First-principles data

bare TiN(100), MoCl5 adsorbed on a full inhibitor layer of trimethoxy(phenyl)silane (bound by SiPh(OMe)3 → SiC8H11O2* + CH3O*; 1.1 per nm²), less one molecule per cell,, 1.78 nm² cell | r2SCAN+rVV10 | shortest distance from the molecule's Cl to the surface's Ti: 2.45 Å | height of the precursor's Mo above the undisturbed layer's top heavy atom: -0.9 Å | net Bader charge of the adsorbed molecule: -1.62 e
a-TiO₂ slab with 4.1 surface OH per nm², MoCl5 adsorbed on a full inhibitor layer of bis(dimethylamino)dimethylsilane (bound by SiMe2(NMe2)2 + H* → SiC4H12N* + C2H7N; 2.0 per nm²), in-plane cell area 1.46 nm² | r2SCAN+rVV10 (remark: one patch of a glass that a learned potential made; the adsorbed precursor is ionized, so this holds only at about one per cell) | shortest distance from the molecule's Cl to the surface's Ti: 3.34 Å | height of the precursor's Mo above the undisturbed layer's top heavy atom: 0.0 Å | net Bader charge of the adsorbed molecule: -0.46 e